Within PBE, Ca$_3$Cu$_2$O$_4$Cl$_2$ [I4/mmm] is found to have a volume of 15.1 Å³ per atom. A neutral native Li interstitial (Li$_{i}$) in LiO [P$\bar{6}$2m] (36-atom cell) was studied in PBEsol, where its net spin moment of the cell equals 1 μB and its largest spin moment on one atom equals 0.153 μB.